Simulation summary

With HSE06, we obtain for N on O's site near the interface of amorphous SiO2 on β-Ga2O3(-201) (3.1 Å deep, β-Ga2O3 side of interface 1) (remark: one site in one model; this method missed its lab check) a transition level above valence band of β-Ga2O3 (+1/0) of 1.39 eV and a transition level above valence band of β-Ga2O3 (0/-1) of 1.58 eV. With HSE06, we obtain for an O vacancy with added NH near the interface of amorphous Al2O3 on β-Ga2O3(-201) (1.1 Å into the amorphous Al2O3 from interface 1) (remark: one site in one model; the glass itself may hold the carrier; the passivant doesn't stay bonded at the defect; includes a wider rearrangement of the stack; this method missed its lab check) a transition level above valence band of β-Ga2O3 (+6/+3) of 0.69 eV.